At the PBEsol level, an iron-for-carbon substitution (Fe_C) in 3C-carborundum (+3 charge state with 3 unpaired electrons, Fe displaced to an interstitial-like position next to a vacancy) (remark: from a small supercell, whose images affect the defect strongly) shows a d(Fe–C) for the 3 closest C neighboring Fe or its starting site of 2.00 Å, a k_stretch(Fe–C) for the 3 nearest C neighbouring Fe or its starting site of 7.9 eV/Å², a d(Fe–Si) for the 3 closest Si neighboring Fe or its starting site of 2.22 Å, a k_stretch(Fe–Si) for the 3 nearest Si neighbouring Fe or its starting site of 9.8 eV/Å², a distance r(Fe–Si) to the 4th–6th closest Si (counting the neighbours of Fe and those of its starting position) of 2.45 Å and a longitudinal spring constant between iron and its 4th through 6th nearest silicon atoms among the neighbors of its relaxed and initial positions of 4.7 eV/Å².